Calculated properties

With rev-vdW-DF2, we obtain for Al(N(CH3)2)Br* → Al(N(CH3)2)* + Br* on Al-terminated Al3Ti(110) a breaking Al-Br bond distance at the TS of 3.57 angstrom, a magnitude of the TS imaginary frequency with the slab atoms held fixed of 35 1/cm, a q_ads(TS), net Bader charge of -1.21 e and a zero-point energy correction to the forward activation energy of -0.02 eV.